Computed values

formula & system & functional & remark & result \\
\hline
slab model of the orthorhombic Pca21 HfO2 (111) surface (free-standing, 5 cation layers) & top and bottom surfaces each losing 1 O per 45 Å² cell and gaining 2 Cl per O lost, polar direction c & r²SCAN+rVV10 & not checked against measurements & mean bond length of Cl bound to 1 cation (at the polarization's negative face) 2.37 Å; mean Bader charge of Cl bound to 1 cation (at the polarization's negative face) -0.63 e; ⟨d_M–Cl⟩ for μ_3-Cl at the negative polar surface 2.81 Å; average Bader charge of Cl bonded to 3 cations at the negative polar face -0.69 e; ⟨d_M–O⟩ for μ_3-O at the negative polar surface 2.14 Å; average Bader charge of O bonded to 3 cations at the negative polar face -1.31 e \\
diamond (carbon) & Al–As complex (Al_C–As_C), energetically preferred configuration in each charge state & HSE06 & the pair may not be bound & change in defect formation energy at -1.5% volumetric strain under hydrostatic deformation, charge state 0 888 meV; change in defect formation energy at +1.5% volumetric strain under hydrostatic deformation, charge state 0 -871 meV; strain-induced change in formation energy of the defect in charge state 0, most favourable orientation, (001) biaxial strain of -2% 2084 meV; strain-induced change in formation energy of the defect in charge state 0, most favourable orientation, (001) biaxial strain of +2% -2043 meV; strain-induced shift in formation energy for the lowest-energy defect orientation, uniaxial stress along [110], -1% strain, q = 0 450 meV; strain-induced shift in formation energy for the lowest-energy defect orientation, uniaxial stress along [110], +1% strain, q = 0 -570 meV \\